Calculated properties

[HSE06 hybrid DFT] interstitial O in a-InGaZnO4 at a reduced density of 4.75 g/cm³, site of a peroxide dumbbell at defect charge 0, one O lying 1.91 Å from Ga and 2.21 Å from In, its partner 2.06 Å from Zn and 2.22 Å from In (remark: a learned potential made the glass; not checked against measurements, and a related check on crystals missed; the RPA puts such levels lower in energy; one site in one model): transition level below conduction band (0/-2) = 1.11 eV